crystal; space group; case; method; remark; a_iso(¹¹⁹Sn) [MHz]; axial component b of the tin-119 hyperfine tensor (A∥ = A_iso + 2b) [MHz]
rutile SnO2; No. 136; Nb(Sn)–V(Sn) complex, charge -2, spin 1/2, about C1 symmetry, nucleus: Sn with 6 O at 2.04 to 2.08 Å, 3.98 Å from the atom with the most spin; r2SCAN on HSE06 geometries; the isotropic part lacks core polarization; 30.9; -0.40